Calculated properties

Q: What does PBEsol give for LaTh3Zn2 (Fmm2)?
A: The DOS within ~0.2 eV of EF is 1.155 states/eV per atom.

Q: What does PBE give for a (10-10) slab of Ta2TiC3 (P-3m1) (8.2 Å film)?
A: The DOS within ~0.2 eV of EF is 0.384 states/eV per atom.

Q: What does BLYP give for the (100) surface of GaBi (P4/nmm) (7.0 Å film)?
A: The DOS within ~0.2 eV of EF is 0.572 states/eV per atom.

Task: estimate the PBEsol result for a slab cut parallel to the (100) plane of CoCu4 (about 7 Å thick ({211} on the underlying cubic axes), with Ag for the outermost Cu).
Answer: DOS within ~0.2 eV of EF 0.855 states/eV per atom, spin polarization ratio near the Fermi energy -55.54 % and largest local magnetic moment (spin contribution) 1.559 μB

Task: estimate the PBEsol result for a (11-20) slab of TaNbC2 (R-3m) (9.5 Å film).
Answer: DOS within ~0.2 eV of EF 0.376 states/eV per atom

Task: estimate the PBE+D3(BJ) result for a two-dimensional structure of TaW3S8 (Cm) (1 layer).
Answer: DOS within ~0.2 eV of EF 0.300 states/eV per atom

Q: What does PBEsol give for the (100) surface of WMo (Cmmm) (6.3 Å film)?
A: The DOS within ~0.2 eV of EF is 1.279 states/eV per atom.

Q: What does PBE give for the (100) surface of MnP-type PtGe (Pnma) (8.7 Å film)?
A: The DOS within ~0.2 eV of EF is 0.452 states/eV per atom.

Task: estimate the PBEsol result for a (10-10) slab of L11 NiCu (5.7 Å film).
Answer: DOS within ~0.2 eV of EF 1.093 states/eV per atom and largest local magnetic moment (spin contribution) 0.593 μB

Task: estimate the PBE result for a (110) slab of BeFeNiSi (F-43m) (3.8 Å film) (remark: doubtful).
Answer: DOS within ~0.2 eV of EF 0.974 states/eV per atom

Task: estimate the rev-vdW-DF2 result for a two-dimensional structure of YCl (R-3m) (1 layer).
Answer: DOS within ~0.2 eV of EF 1.628 states/eV per atom

Task: estimate the r2SCAN result for the (010) surface of RuVO4 (Cmmm) (9.9 Å film).
Answer: DOS within ~0.2 eV of EF 0.662 states/eV per atom